Crystal & System & Method & Remark & Result \\
\hline
polar orthorhombic Hf$_{0.5}$Zr$_{0.5}$O$_{2}$ (space group 29) with cation-site Mg at 6.25% and compensating O vacancies on 3.12% of the O sublattice & in-plane cell vectors of the polar phase's (001) plane scaled by +2% biaxial strain, own orientation of lowest energy, one special quasi-random Hf$_{15}$Zr$_{15}$Mg$_{2}$O$_{62}$ cell & r2SCAN+rVV10 & - & effective coordination of Mg atoms 4.9; average bond length of Mg 2.079 Å; effective coordination of Hf atoms 6.5; average bond length of Hf 2.131 Å; effective coordination of Zr atoms 6.5; average bond length of Zr 2.149 Å \\
halite-structure MgO with 1 Ti plus 2 Li on the Mg sublattice, 16 formula units per cell & lowest in energy of the arrangements tried, relaxed to σ$_{ij}$ = 0, I4/mmm space group & r2SCAN+rVV10 & not checked against measurements & Mg-site ECoN 5.9; max. Mg displacement from ideal site 0.08 Å; average Ti bond length 1.969 Å; shortest Ti bond length 1.960 Å; Ti-site ECoN 6; max. Ti displacement from ideal site 0.00 Å \\